DFT results

Crystal	Space group	Case	Functional	avg. NN distance r$_{NN}$ [Å]	Geometric slab thickness excluding atomic radii [Å]	Minimum nearest-neighbour distance [Å]
Au	Fm-3m	(111) surface, 21.2 Å film	DFT-PBEsol	2.883	18.89	2.879